Simulation summary

thermal ALD growth of RuAl on the aluminum-terminated (100) surface of RuAl by alternating exposures to Ru(CO)<sub>5</sub> (first) and Al(CH<sub>3</sub>CH(CH<sub>2</sub>)CH<sub>3</sub>)3 (second) (doses: 10 Pa for 2 s then 100 Pa for 10 s, with 5 s purges) was studied in a mean-field microkinetic model on optB88-vdW//rev-vdW-DF2 (worse than guessing on published processes) (remark: this model missed its lab check; growth from the precursor alone may be false; the model has no sink for the precursor's carbon, so any that stays limits growth; no growth of RuAl, with solid C favoured; that may be false, as this functional puts deposition too far uphill; the co-reactant alone keeps depositing its own metal), where its net number of Al atoms deposited per unit area per cycle at 100 °C equals 0.00 atoms/nm², its net number of Ru atoms deposited per unit area per cycle at 100 °C equals 0.00 atoms/nm², its net number of Al atoms deposited per unit area per cycle at 200 °C equals 0.00 atoms/nm² and its net number of Ru atoms deposited per unit area per cycle at 200 °C equals 0.00 atoms/nm².
Al<sub>3</sub>Sc deposition on Al<sub>3</sub>Sc(111) (Al/Sc termination) by two-step thermal ALD with ScBr<sub>3</sub> dosed before AlH<sub>3</sub>(N(CH<sub>3</sub>)<sub>3</sub>) (doses: 10 Pa for 2 s then 100 Pa for 10 s, with 5 s purges) was studied in a mean-field microkinetic model on optB88-vdW//rev-vdW-DF2 (worse than guessing on published processes) (remark: this model missed its lab check; saturation is unsure, as dense layers rebuild the surface; the cycles deposit an excess of the co-reactant's metal), where its net number of Al atoms deposited per unit area per cycle at 300 °C equals 1.2e+07 atoms/nm² and its net number of Sc atoms deposited per unit area per cycle at 300 °C equals 0.087 atoms/nm².
TiCl4/AlCl3/H2 thermal ALD of Al3Ti (dosed in that order) on Al-terminated Al3Ti(110) (doses: 10 Pa for 2 s then 100 Pa for 10 s then 100 Pa for 10 s, with 5 s purges) was studied in a mean-field microkinetic model on r2SCAN+rVV10//rev-vdW-DF2 (worse than guessing on published processes) (remark: this model missed its lab check; saturation is unsure, as dense layers rebuild the surface; etching; that may be false, as this functional puts deposition too far uphill; the amount may depend on the film's assumed reach), where its net number of Al atoms deposited per unit area per cycle at 300 °C equals -11 atoms/nm², its net number of Ti atoms deposited per unit area per cycle at 300 °C equals -3.8 atoms/nm², its net number of Al atoms deposited per unit area per cycle at 400 °C equals -11 atoms/nm² and its net number of Ti atoms deposited per unit area per cycle at 400 °C equals -3.8 atoms/nm².
the thermal ALD process for NiAl with Ni(PF<sub>3</sub>)<sub>4</sub> as the first precursor and Al(C<sub>2</sub>H<sub>5</sub>)<sub>3</sub> as the second reactant on Al- and Ni-co-terminated NiAl(110) (doses: 10 Pa for 2 s then 100 Pa for 10 s, with 5 s purges) was studied in a mean-field microkinetic model on r2SCAN+rVV10//rev-vdW-DF2 (worse than guessing on published processes) (remark: this model missed its lab check; no growth of NiAl, with solid C favoured; that may be false, as this functional puts deposition too far uphill; not yet steady), where its net number of Al atoms deposited per unit area per cycle at 300 °C equals 0.012 atoms/nm², its net number of Ni atoms deposited per unit area per cycle at 300 °C equals 0.00 atoms/nm², its net number of Al atoms deposited per unit area per cycle at 400 °C equals 0.14 atoms/nm² and its net number of Ni atoms deposited per unit area per cycle at 400 °C equals 0.00 atoms/nm².
the IrH(PF<sub>3</sub>)<sub>4</sub>/purge/Al(N(CH<sub>3</sub>)<sub>2</sub>)3/purge/H<sub>2</sub>/purge sequence for thermal ALD of IrAl on Al/Ir-terminated IrAl(110) (doses: 10 Pa for 2 s then 100 Pa for 10 s then 100 Pa for 10 s, with 5 s purges) was studied in a mean-field microkinetic model on r2SCAN+rVV10//rev-vdW-DF2 (worse than guessing on published processes) (remark: this model missed its lab check; growth from the precursor alone may be false; no growth of IrAl, with solid AlN favoured; that may be false, as this functional puts deposition too far uphill), where its net number of Al atoms deposited per unit area per cycle at 200 °C equals 0.00 atoms/nm² and its net number of Ir atoms deposited per unit area per cycle at 200 °C equals 0.00 atoms/nm².
thermal ALD of CuAl2 on Al-terminated θ-CuAl2(001) from [Cu(Me-amd)]2, then AlH3(N(CH3)3) (doses: 10 Pa for 2 s then 100 Pa for 10 s, with 5 s purges, Me-amd: N,N'-dimethylacetamidinate) was studied in a mean-field microkinetic model on optB88-vdW//rev-vdW-DF2 (worse than guessing on published processes) (remark: this model missed its lab check; growth from the precursor alone may be false; the precursor already loosens a ligand as it lands; the model has no sink for the precursor's carbon, so any that stays limits growth; saturation is unsure, as dense layers rebuild the surface; unlimited, CVD-like growth from an endless supply of gas, off the film's composition, with solid C favoured), where its net number of Al atoms deposited per unit area per cycle at 400 °C equals 0.00 atoms/nm² and its net number of Cu atoms deposited per unit area per cycle at 400 °C equals 17000 atoms/nm².
Within a mean-field microkinetic model on RPBE//rev-vdW-DF2 (worse than guessing on published processes), a thermal ALD Al<sub>3</sub>Ta film grown on the Al-terminated (110) face of Al<sub>3</sub>Ta by pulsing Ta(C5H5)(CO)4 first and Al(C<sub>2</sub>H<sub>5</sub>)<sub>3</sub> second (doses: 10 Pa for 2 s then 100 Pa for 10 s, with 5 s purges) (remark: this model missed its lab check; the model has no sink for the precursor's carbon, so any that stays limits growth; no growth of Al3Ta; that may be false, as this functional puts deposition too far uphill) is found to have a net number of Al atoms deposited per unit area per cycle at 100 °C of 0.00 atoms/nm² and a net number of Ta atoms deposited per unit area per cycle at 100 °C of 0.00 atoms/nm².
Within a mean-field microkinetic model on r2SCAN+rVV10//rev-vdW-DF2 (worse than guessing on published processes), thermal ALD of CoAl on Al/Co-terminated CoAl(110) from Co2(CO)8, then Al(N(CH3)2)3, then H2 (doses: 10 Pa for 2 s then 100 Pa for 10 s then 100 Pa for 10 s, with 5 s purges) (remark: this model missed its lab check; growth from the precursor alone may be false; the model has no sink for the precursor's carbon, so any that stays limits growth; the slab's lower magnetic state isn't used; unlimited, CVD-like growth from an endless supply of gas, off the film's composition, with solid C favoured) is found to have a net number of Al atoms deposited per unit area per cycle at 200 °C of 0.91 atoms/nm², a net number of Co atoms deposited per unit area per cycle at 200 °C of 340 atoms/nm², a net number of Al atoms deposited per unit area per cycle at 300 °C of 100 atoms/nm², a net number of Co atoms deposited per unit area per cycle at 300 °C of 28000 atoms/nm², a net number of Al atoms deposited per unit area per cycle at 400 °C of 180 atoms/nm² and a net number of Co atoms deposited per unit area per cycle at 400 °C of 160000 atoms/nm².
thermal ALD of RhAl on Al/Rh-terminated RhAl(110) from Rh(C2H4)2Cp, then Al(N(CH3)2)3, then H2 (doses: 10 Pa for 2 s then 100 Pa for 10 s then 100 Pa for 10 s, with 5 s purges) was studied in a mean-field microkinetic model on rev-vdW-DF2 (worse than guessing on published processes) (remark: this model missed its lab check; the model has no sink for the precursor's carbon, so any that stays limits growth; by-products leave only because the model's crowding weakens their binding; self-limited growth, off the film's composition), where its net number of Al atoms deposited per unit area per cycle at 300 °C equals 3.8 atoms/nm² and its net number of Rh atoms deposited per unit area per cycle at 300 °C equals 1.7 atoms/nm².
Within a mean-field microkinetic model on r2SCAN+rVV10//rev-vdW-DF2 (worse than guessing on published processes), thermal ALD of TiAl on Al-terminated γ-TiAl(110) from Ti(N(CH3)2)2Cl2, then Al(CH3)3, then H2 (doses: 10 Pa for 2 s then 100 Pa for 10 s then 100 Pa for 10 s, with 5 s purges) (remark: this model missed its lab check; growth from the precursor alone may be false; the model has no sink for the precursor's carbon, so any that stays limits growth; saturation is unsure, as dense layers rebuild the surface; the slab's lower magnetic state isn't used; no growth of TiAl, with solid AlN favoured; that may be false, as this functional puts deposition too far uphill; not yet steady) is found to have a net number of Al atoms deposited per unit area per cycle at 300 °C of 0.39 atoms/nm² and a net number of Ti atoms deposited per unit area per cycle at 300 °C of 0.00 atoms/nm².